SCAN gives HfZr₂TiN₂ (Pm) a near-Fermi-level density of states (DOS, window half-width ≈ 0.2 eV) of 0.443 states/eV per atom.
r2SCAN gives Ag₃ClI₂ (Imm2) an E_form of -0.47 eV per atom.